Computed values

According to r²SCAN, Be substituting for In at the In core of a 90° Shockley partial in indium phosphide in F4̄3m, no. 216 (Burgers vector 1/6⟨112⟩, line along ⟨110⟩, glide plane (111), core structure: glide set, with the double-period reconstruction, one defect per 16.7 Å of line) has a nearest-neighbor distance of Be at the dislocation core, charge state +1 of 2.13 Å, a q_Löwdin(Be) at the dislocation core, defect charge q = +1 of 1.36 e, a distance from the dislocation core center to the most stable site, q = +1 of 3.7 Å and an excess Voronoi volume of its most stable site in the clean dislocation core, for charge state +1 of 8.8 %. According to r²SCAN, substitutional Be on the Ga site at a perfect screw dislocation in gallium phosphide in F4̄3m, no. 216 (Burgers vector 1/2⟨110⟩, line along ⟨110⟩, core structure: glide set, reconstructed with a double period, one defect per 15.4 Å of line) has a shortest interatomic distance from Be in the bulk crystal (charge state -1) of 2.21 Å and a net charge on the beryllium atom from Löwdin population analysis, for the bulk defect with total charge -1 of 1.38 e.